Crystal & Case & Theory & Distance between Cl and its 3 nearest Ga neighbours [angstrom] & Cl–Ga bond-stretching force constant (3 nearest Ga neighbours) [eV/Å²] & 4th shortest Cl–Ga interatomic distance [angstrom] & k_stretch(Cl–Ga) for the 4th nearest Ga [eV/Å²] \\
\hline
wurtzite gallium mononitride & substitutional Cl impurity at the N site (ClN), in the q = +2 charge state & HSE06 & 2.34 & 4.0 & 2.41 & 2.8 \\